{"compound": "PtInTe4", "space_group": "C2/m", "method": "r2SCAN+rVV10", "stiffness matrix element C44 [GPa]": 36.0, "stiffness matrix element C55 [GPa]": 26.1, "stiffness matrix element C66 [GPa]": 12.7, "stiffness matrix element C15 [GPa]": -19.5, "stiffness matrix element C25 [GPa]": 4.6, "stiffness matrix element C35 [GPa]": -16.1}
{"compound": "Ta-Rh-Pt compound Ta3RhPt2", "space_group": "P4/mmm", "method": "r2SCAN meta-GGA", "ρλ product along the least favorable axis [×10⁻¹⁶ Ω m²]": 12.9}
{"compound": "Bi3AuO6 (bismuth gold oxide)", "space_group": "Cmc2_1", "method": "r2SCAN meta-GGA", "ΔH_f [eV/atom]": -0.99}
{"compound": "Ga1 In1 Se2 Te2 Zn1", "space_group": "C2", "method": "r2SCAN+rVV10", "bulk modulus divided by modulus of rigidity": 1.83, "longitudinal elastic wave velocity (v_l) [km s⁻¹]": 3.46, "shear wave velocity [km s⁻¹]": 1.95, "v_m [km s⁻¹]": 2.17, "θ_Debye [K]": 211, "glass limit of κ_lat [W/m-K]": 0.44}
{"compound": "Ta-Co-Al compound TaCo4Al3", "space_group": "I4/mmm", "method": "r2SCAN meta-GGA", "ΔH_f [eV/atom]": -0.49}
{"compound": "CeCm4O10", "space_group": "I4/mmm", "method": "r2SCAN meta-GGA", "ΔH_f [eV/atom]": -3.16}
{"compound": "Cs2RbMnH6 (cesium rubidium manganese hydride)", "space_group": "I4/mmm", "method": "HSE06 hybrid DFT", "calculated electronic band gap [eV]": 0.89}
{"compound": "Rb2NiMnSe4 (rubidium nickel manganese selenide)", "space_group": "Fddd", "method": "r2SCAN+rVV10", "Rb 4p orbital occupancy per atom": 6.0, "occupied Rb 4p band center relative to the Fermi level [eV]": -10.87, "Ni 3d orbital occupancy per atom": 8.5, "occupied Ni 3d band center relative to the Fermi level [eV]": -2.44, "Mn 3d orbital occupancy per atom": 5.4, "occupied Mn 3d band center relative to the Fermi level [eV]": -2.80}
{"compound": "Ca-Ni-Ag compound Ca8NiAg2", "space_group": "C2/m", "method": "r2SCAN meta-GGA", "partial DOS of Ca 3d states at E_F per eV and Ca atom": 0.56, "partial DOS of Ni 3d states at E_F per eV and Ni atom": 0.13, "partial DOS of Ag 4d states at E_F per eV and Ag atom": 0.020}
{"compound": "Hf-Ti-Al compound HfTi2Al2", "space_group": "P4/mbm", "method": "r2SCAN meta-GGA", "average volume per atom [Å^3/atom]": 17.7}
{"compound": "Rb3Tl3PbCl8 (rubidium thallium lead chloride)", "space_group": "R-3m", "method": "r2SCAN+rVV10", "EFG tensor eigenvalue V_zz for Rb [×10²¹ V/m²]": -2.13, "(V_xx − V_yy)/V_zz at the Rb site": 0.81, "abs(C_Q) for Rb [MHz]": 6.86, "highest NQR transition frequency for Rb [MHz]": 3.79, "EFG tensor eigenvalue V_zz for Tl [×10²¹ V/m²]": 4.06, "(V_xx − V_yy)/V_zz at the Tl site": 0.39}
{"compound": "Sc-Fe-Al-Sn compound Sc3FeAl3Sn2", "space_group": "P-62m", "method": "r2SCAN meta-GGA", "ΔH_f [eV/atom]": -0.51}
{"compound": "Ca-Pd-Pt compound Ca8Pd3Pt2", "space_group": "Cmmm", "method": "r2SCAN meta-GGA", "bare Drude plasma energy [eV]": 2.53, "minimum unscreened plasma energy over polarizations [eV]": 2.30, "lowest volume plasmon energy E_p [eV]": 9.56, "plasmonic quality factor −ε_1/ε_2 at 633 nm": 0.70, "absorptance averaged over the solar spectrum in the opaque limit [%]": 40, "fraction of daylight transmitted by a 10-nm-thick film [%]": 38}
{"compound": "Ac1 Mo1 O8 P2", "space_group": "P-3", "method": "r2SCAN+U", "size of the spin moment per molybdenum atom with spin-orbit interaction included [μ_B]": 1.78, "net spin moment with SOC [μB per formula unit]": 3.00}
{"compound": "LaCu2Al4Si", "space_group": "Pmm2", "method": "r2SCAN meta-GGA", "average Bader charge of La [e]": 1.37, "average Bader charge of Cu [e]": -1.64, "average Bader charge of Al [e]": 0.60, "average Bader charge of Si [e]": -0.50}
{"compound": "La8 S1 Sn3 Te4", "space_group": "R-3m", "method": "r2SCAN+rVV10", "average volume per atom [Å^3/atom]": 33.6}
{"compound": "ZrNbO4 (zirconium niobium oxide)", "space_group": "I4_1md", "method": "r2SCAN meta-GGA", "L* value": 35, "CIE 1976 a* coordinate": 5, "CIE b*": -4, "CIELAB chroma C*": 6}
{"compound": "Sr2ZnBiP (strontium zinc bismuth phosphide)", "space_group": "Cmc2_1", "method": "r2SCAN+rVV10", "shear elastic modulus [GPa]": 25.2, "Young's modulus of elasticity [GPa]": 63.0, "Poisson's ratio ν": 0.25, "density [g/cm^3]": 5.56, "bulk modulus −V(∂P/∂V) [GPa]": 41.4, "Ranganathan–Ostoja-Starzewski anisotropy index": 0.57}
{"compound": "LaMnC (lanthanum manganese carbide)", "space_group": "P-1", "method": "r2SCAN meta-GGA", "La 5d orbital occupancy per atom": 2.1, "occupied La 5d band center relative to the Fermi level [eV]": -2.18, "La 4f orbital occupancy per atom": 0.2, "occupied La 4f band center relative to the Fermi level [eV]": -1.83, "Mn 3d orbital occupancy per atom": 5.7, "occupied Mn 3d band center relative to the Fermi level [eV]": -2.35}
{"compound": "Sr2ZnReO6 (strontium zinc rhenium oxide)", "space_group": "I4/m", "method": "r2SCAN meta-GGA", "average Bader charge of Sr [e]": 1.64, "average Bader charge of Zn [e]": 1.42, "average Bader charge of Re [e]": 2.81, "average Bader charge of O [e]": -1.25}
{"compound": "Y-Mg-Au-In compound YMg2Au4In", "space_group": "R-3m", "method": "r2SCAN meta-GGA", "Y 4d orbital occupancy per atom": 2.3, "occupied Y 4d band center relative to the Fermi level [eV]": -2.61, "Au 5d orbital occupancy per atom": 9.7, "occupied Au 5d band center relative to the Fermi level [eV]": -4.97, "In 5s orbital occupancy per atom": 1.5, "occupied In 5s band center relative to the Fermi level [eV]": -5.68}
{"compound": "Zn2Ga", "space_group": "Pnma", "method": "r2SCAN meta-GGA", "average Bader volume of Zn [Å^3]": 15.1, "average Bader volume of Ga [Å^3]": 17.6}
{"compound": "Sr-Au-Be compound SrAu3Be", "space_group": "P4/nmm", "method": "r2SCAN meta-GGA", "mean interband ε″ (800–2500 nm)": 21}
{"compound": "Ga1 La4 N1 Te1", "space_group": "Cmcm", "method": "r2SCAN+rVV10", "density of states at the Fermi level [per eV per atom]": 0.70}